Computed values

Ga4PSb3 [Cm] by PBEsol (remark: doubtful) => density of states within about 0.2 eV of the Fermi level 0.040 states/eV per atom
MoN4Nb2Ti [P3m1], +1% biaxial (11-20) strain at constant perpendicular cell length by PBE => density of states within about 0.2 eV of the Fermi level 0.393 states/eV per atom, energy relative to the unstrained cell 4.691 meV/atom, mean in-plane stress, positive in tension 7.335 GPa
murashkoite (FeP), ε_biax = -3% in the (010) plane by PBEsol (remark: doubtful) => density of states within about 0.2 eV of the Fermi level 0.572 states/eV per atom
AgPd3Zn4 [R-3m], under 6 GPa pressure by r²SCAN => density of states within about 0.2 eV of the Fermi level 0.341 states/eV per atom
hexagonal close-packed Rh, +1.6% [11-20] uniaxial strain by PBEsol => density of states within about 0.2 eV of the Fermi level 1.751 states/eV per atom, energy relative to the unstrained cell 3.989 meV/atom, uniaxial stress, positive in tension 5.721 GPa
bcc Mo by PBE => density of states within about 0.2 eV of the Fermi level 0.623 states/eV per atom, mean Fermi velocity 8.035 10⁵ m/s
Ba-122 (As2BaFe2) by PBEsol => density of states within about 0.2 eV of the Fermi level 0.693 states/eV per atom
GaAl [R-3m], -2% biaxial strain in the (0001) plane by LDA+SOC => density of states within about 0.2 eV of the Fermi level 0.405 states/eV per atom
NNb [Fm-3m] by r²SCAN => density of states within about 0.2 eV of the Fermi level 0.502 states/eV per atom, mean Fermi velocity 8.244 10⁵ m/s
S2TaTe2W, isolated sheet by PBEsol => density of states within about 0.2 eV of the Fermi level 0.623 states/eV per atom
GePdPtSi [P21/m] by r²SCAN => density of states within about 0.2 eV of the Fermi level 0.263 states/eV per atom
InScO3 [R3m] by PBEsol (remark: doubtful) => density of states within about 0.2 eV of the Fermi level 0.078 states/eV per atom
ReSTe [R3m] by r2SCAN+D3(BJ) => density of states within about 0.2 eV of the Fermi level 0.755 states/eV per atom, mean Fermi velocity 3.094 10⁵ m/s
PtRu2 [C2/c] by PBE => density of states within about 0.2 eV of the Fermi level 1.058 states/eV per atom, Drude plasma energy (mean over directions) 4.731 eV, resistivity times mean free path, ρλ (mean over directions) 8.115 10⁻¹⁶ Ω m²
AuO2 [P42/mnm] by LDA => density of states within about 0.2 eV of the Fermi level 0.389 states/eV per atom
NW [P63mc], ε_biax = +1.2% in the (10-10) plane by PBEsol => density of states within about 0.2 eV of the Fermi level 0.658 states/eV per atom, mean Fermi velocity 4.045 10⁵ m/s, energy relative to the unstrained cell 4.780 meV/atom, mean in-plane stress, positive in tension 5.606 GPa
CuO2Sn [P4mm] by LDA (remark: doubtful: it relaxed to a cell whose proportions differ from the given one's by over 8%) => density of states within about 0.2 eV of the Fermi level 0.447 states/eV per atom, mean Fermi velocity 3.450 10⁵ m/s
Cd2SeTe [R-3m], +1.2% [0001] uniaxial strain by revPBE+D3(BJ) => density of states within about 0.2 eV of the Fermi level 0.285 states/eV per atom, mean Fermi velocity 4.782 10⁵ m/s, energy relative to the unstrained cell 0.625 meV/atom, uniaxial stress, positive in tension 0.717 GPa
FeBi2Se4, sheet by revPBE => density of states within about 0.2 eV of the Fermi level 0.463 states/eV per atom, spin polarisation near the Fermi level -87.13 %, largest spin moment on one atom 3.282 μB
NiSiV [F-43m] by AM05 => density of states within about 0.2 eV of the Fermi level 1.370 states/eV per atom, mean Fermi velocity 1.300 10⁵ m/s, spin polarisation near the Fermi level 82.48 %, largest spin moment on one atom 0.835 μB
Cr2MoN4Ti [P2/m] by r²SCAN (remark: doubtful) => density of states within about 0.2 eV of the Fermi level 0.406 states/eV per atom, spin polarisation near the Fermi level 36.74 %, largest spin moment on one atom 2.666 μB
Bi2FeO6Ru [R3], ε_biax = -2% in the (0001) plane by PBE (remark: doubtful: the average over energy may be far from the value at the Fermi level itself, and can even change the other way) => density of states within about 0.2 eV of the Fermi level 0.625 states/eV per atom
Ag2CCa2Te [P-6m2] by PBE (remark: doubtful) => density of states within about 0.2 eV of the Fermi level 0.040 states/eV per atom
SnGe [F222], -3.6% biaxial strain in the (100) plane, other dimensions held by PBEsol => density of states within about 0.2 eV of the Fermi level 0.401 states/eV per atom, energy relative to the unstrained cell 32.81 meV/atom, mean in-plane stress, positive in tension -7.030 GPa
Pb4Pt [P4/nbm], ε_biax = -1.5% in the (100) plane by SCAN => density of states within about 0.2 eV of the Fermi level 0.442 states/eV per atom
BaS4Sc2Zr [C2/m], ε_biax = +0.75% in the (001) plane by PBE => density of states within about 0.2 eV of the Fermi level 0.419 states/eV per atom, energy relative to the unstrained cell 0.983 meV/atom, mean in-plane stress, positive in tension 0.937 GPa
HgO2Ti2 [P4mm] by r²SCAN (remark: doubtful: it relaxed to a cell whose proportions differ from the given one's by over 8%) => density of states within about 0.2 eV of the Fermi level 0.923 states/eV per atom
Ag2In2Si [Cm] by PBE => density of states within about 0.2 eV of the Fermi level 0.366 states/eV per atom
Ag2CoGeO4 [P-3m1], ε_biax = +2% in the (10-10) plane by r2SCAN+rVV10 => density of states within about 0.2 eV of the Fermi level 0.311 states/eV per atom
alpha-Si2W, +2.4% [110] uniaxial strain by LDA+SOC => density of states within about 0.2 eV of the Fermi level 0.087 states/eV per atom
CrN [P-6m2] by PBEsol => density of states within about 0.2 eV of the Fermi level 0.660 states/eV per atom, mean Fermi velocity 3.498 10⁵ m/s
AuPd [R-3m], ε_biax = +2.4% in the (0001) plane by PBEsol => density of states within about 0.2 eV of the Fermi level 0.674 states/eV per atom, mean Fermi velocity 4.786 10⁵ m/s, mean in-plane stress, positive in tension 5.582 GPa